A neutral In vacancy in Sc10In3Sb3 in P-62m (32-atom cell) was studied in r²SCAN, where its average displacement of first-nearest-neighbor atoms away from the defect site equals -0.004 angstrom and its largest host-atom relaxation distance equals 0.110 angstrom.